Calculated properties

Formula	System	Functional	Remark	Result
am-InGaZnO4	Ga atom (bonded to 4 O; 3.27 Å from the defect) at an O vacancy holding one H (charge +1; as H on metal; the missing O was bonded to 3 In and 1 Ga; nearest metals In at 2.1 Å, In at 2.2 Å, Ga at 2.3 Å, In at 2.3 Å and Ga at 3.3 Å)	HSE06 on r2SCAN geometries	such values missed their lab check; a learned potential made the glass; the sign means little, as η is near 1	C_Q(⁷¹Ga) -14.0 MHz
amorphous Ga2O3	Ga atom (bonded to 5 O; 2.50 Å from the defect) at interstitial H (charge +1; as a hydroxyl; nearest metals Ga at 2.5 Å, Ga at 2.6 Å, Ga at 2.6 Å, Ga at 3.2 Å and Ga at 3.3 Å)	r2SCAN meta-GGA	such values missed their lab check; a learned potential made the glass; the sign means little, as η is near 1	C_Q(⁷¹Ga) 10.3 MHz; quadrupole asymmetry parameter η 0.97